First-principles data

short-circuited metal-ferroelectric-metal capacitor with (001)-oriented Pca21 Hf0.5Zr0.5O2 and IrAl(110) electrodes, 8 cation planes thick, ordered alloy, CsCl-type IrAl strained to fit the film, abrupt single-domain model, polarization counted from cubic fluorite, polarized from bottom to top, with one O moved from the film's outermost layer into the electrode at the top interface, one per 79 Å², neutral cell by r2SCAN+rVV10 (remark: this method missed its lab check; an electrode reconstructed; the defect may be spread over several sites) => energy to transfer that O atom into the electrode 3.44 eV